Computed values

Rh<sub>3</sub>Ti<sub>5</sub> (space group #229) / vdW-DF / density of states within about 0.2 eV of the Fermi energy: 1.153 states/eV per atom